Simulation summary

* amorphous oxide with a metal composition of In:Ga:Zn = 10:1:1, O atom (bonded to 3 In and 1 Ga; 3.08 Å from the defect) at an O vacancy with one H 2.5 Å away (charge -1; as H on metal; the missing O was bonded to 2 In and 1 Ga; the metals nearest to the vacant site are In at 1.4 Å, Ga at 1.6 Å, In at 2.2 Å, In at 3.2 Å and In at 3.5 Å): r²SCAN (remark: such values missed their lab check; a learned potential made the glass; metals trap two of the electrons, and in HSE06 such forms are almost never as stable as charge +1) quadrupole coupling C_Q of ¹⁷O -3.68 MHz, field-gradient asymmetry η 0.45
* amorphous oxide with a metal composition of In:Ga:Zn = 2:3:1, O atom (bonded to 1 Ga and 2 Zn; 3.54 Å from the defect) at an O vacancy holding one H (charge +1; as H on metal; the missing O was bonded to 2 In and 1 Ga; nearest metals Ga at 1.9 Å, In at 1.9 Å, In at 2.5 Å, Ga at 2.9 Å and Zn at 3.0 Å): LAK on r2SCAN geometries (remark: such values missed their lab check; a learned potential made the glass) quadrupole coupling C_Q of ¹⁷O 4.39 MHz
* In-Ga-O in the amorphous phase (In:Ga at. ratio 2:1), O atom (bonded to 3 In and 1 Ga; 3.50 Å from the defect) at interstitial H (charge -1; as a hydroxyl; nearest metals In at 2.4 Å, Ga at 2.4 Å, In at 2.6 Å, In at 2.6 Å and In at 3.1 Å): LAK on r2SCAN geometries (remark: such values missed their lab check; a learned potential made the glass; metals trap two of the electrons, and in HSE06 such forms are almost never as stable as charge +1; includes a lasting rearrangement of the glass) quadrupole coupling C_Q of ¹⁷O 1.71 MHz
* In-Ga-O in the amorphous phase (In:Ga at. ratio 1:2), O atom (bonded to 3 In and 1 Ga at 2.10 to 2.28 Å), pristine, quenched model 4: HSE06 on r2SCAN geometries (remark: such values missed their lab check; a learned potential made the glass) quadrupole coupling C_Q of ¹⁷O 3.82 MHz
* In-Zn-O in the amorphous phase (In:Zn at. ratio 2:1), O atom (bonded to 2 In and 2 Zn; 3.99 Å from the defect) at interstitial H (charge -1; as a hydroxyl; nearest metals Zn at 2.4 Å, Zn at 2.6 Å, In at 2.7 Å, In at 2.8 Å and In at 2.8 Å): LAK on r2SCAN geometries (remark: such values missed their lab check; a learned potential made the glass; it may ionize in a larger cell; metals trap two of the electrons, and in HSE06 such forms are almost never as stable as charge +1; the sign means little, as η is near 1) quadrupole coupling C_Q of ¹⁷O 2.08 MHz
* In-Ga-O in the amorphous phase (In:Ga at. ratio 1:5), O atom (bonded to 1 In and 2 Ga; 2.99 Å from the defect) at an O vacancy (charge +2; the missing O was bonded to 2 Ga; nearest metals Ga at 2.7 Å, Ga at 2.7 Å, Ga at 2.9 Å, Ga at 2.9 Å and Ga at 3.4 Å): LAK on r2SCAN geometries (remark: such values missed their lab check; a learned potential made the glass; includes a lasting rearrangement of the glass) quadrupole coupling C_Q of ¹⁷O 3.65 MHz
* amorphous oxide with a metal composition of In:Ga:Zn = 1:4:1, O atom (bonded to 2 Ga and 1 Zn; 2.93 Å from the defect) at an O vacancy holding two H (charge 0; as two H on metals; the missing O was bonded to 3 Ga; nearest metals Ga at 2.1 Å, Ga at 2.3 Å, Ga at 2.9 Å, Zn at 3.0 Å and Ga at 3.2 Å): HSE06 on r2SCAN geometries (remark: such values missed their lab check; a learned potential made the glass; includes a lasting rearrangement of the glass; the sign means little, as η is near 1) quadrupole coupling C_Q of ¹⁷O 3.71 MHz
* amorphous Ga$_{2}$O$_{3}$, O atom (bonded to 3 Ga at 1.88 to 1.95 Å), pristine, quenched model 8: HSE06 on r2SCAN geometries (remark: such values missed their lab check; a learned potential made the glass) quadrupole coupling C_Q of ¹⁷O 5.00 MHz
* Ga-Zn-O in the amorphous phase (Ga:Zn at. ratio 1:2), O atom (bonded to 3 Zn; 3.20 Å from the defect) at an O vacancy holding one H (charge -1; as H on metal; the missing O was bonded to 1 Ga and 3 Zn; nearest metals Zn at 1.7 Å, Ga at 1.9 Å, Zn at 1.9 Å, Zn at 2.0 Å and Zn at 3.5 Å): LAK on r2SCAN geometries (remark: such values missed their lab check; a learned potential made the glass; it may ionize in a larger cell; metals trap two of the electrons, and in HSE06 such forms are almost never as stable as charge +1) quadrupole coupling C_Q of ¹⁷O 4.04 MHz
* In-Zn-O in the amorphous phase (In:Zn at. ratio 1:1), O atom (bonded to 2 In and 2 Zn at 2.04 to 2.22 Å), pristine, quenched model 5: r²SCAN (remark: such values missed their lab check; a learned potential made the glass) quadrupole coupling C_Q of ¹⁷O 1.73 MHz, field-gradient asymmetry η 0.35
* amorphous Ga-Zn oxide (Ga:Zn = 2:1), O atom (bonded to 2 Ga and 1 Zn; 2.88 Å from the defect) at an O vacancy holding one H (charge +1; as H on metal; the missing O was bonded to 2 Ga and 1 Zn; nearest metals Ga at 1.7 Å, Zn at 2.0 Å, Ga at 2.5 Å, Zn at 2.9 Å and Ga at 3.1 Å): LAK on r2SCAN geometries (remark: such values missed their lab check; a learned potential made the glass; includes a lasting rearrangement of the glass) quadrupole coupling C_Q of ¹⁷O 5.54 MHz
* amorphous oxide with a metal composition of In:Ga:Zn = 3:2:1, O atom (bonded to 2 In, 1 Ga and 1 Zn at 1.90 to 2.21 Å), pristine, quenched model 3: r²SCAN (remark: such values missed their lab check; a learned potential made the glass) quadrupole coupling C_Q of ¹⁷O 2.67 MHz, field-gradient asymmetry η 0.57
* melt-quenched amorphous InGaZnO$_{4}$ (quench rate 3 K/ps), O atom (bonded to 2 In and 1 Zn at 1.96 to 2.16 Å), pristine, quenched model 6: r²SCAN (remark: such values missed their lab check; a learned potential made the glass) quadrupole coupling C_Q of ¹⁷O 5.20 MHz, field-gradient asymmetry η 0.27
* amorphous oxide with a metal composition of In:Ga:Zn = 1:2:1, O atom (bonded to 2 In and 2 Ga at 1.94 to 2.35 Å), pristine, quenched model 6: HSE06 on r2SCAN geometries (remark: such values missed their lab check; a learned potential made the glass) quadrupole coupling C_Q of ¹⁷O 2.57 MHz
* Ga-Zn-O in the amorphous phase (Ga:Zn at. ratio 1:1), O atom (bonded to 2 Ga and 1 Zn; 3.00 Å from the defect) at an O vacancy (charge 0; the missing O was bonded to 2 Ga and 1 Zn; nearest metals Ga at 1.5 Å, Ga at 1.7 Å, Ga at 3.5 Å, Ga at 3.6 Å and Zn at 3.6 Å): r²SCAN (remark: such values missed their lab check; a learned potential made the glass; includes a lasting rearrangement of the glass) quadrupole coupling C_Q of ¹⁷O 4.75 MHz, field-gradient asymmetry η 0.40
* In-Ga-O in the amorphous phase (In:Ga at. ratio 1:1), O atom (bonded to 3 In and 1 Ga; 2.87 Å from the defect) at interstitial H (charge -1; as a hydroxyl; nearest metals In at 2.5 Å, In at 2.5 Å, In at 2.6 Å, In at 2.8 Å and Ga at 3.0 Å): LAK on r2SCAN geometries (remark: such values missed their lab check; a learned potential made the glass; metals trap two of the electrons, and in HSE06 such forms are almost never as stable as charge +1; includes a lasting rearrangement of the glass) quadrupole coupling C_Q of ¹⁷O -2.49 MHz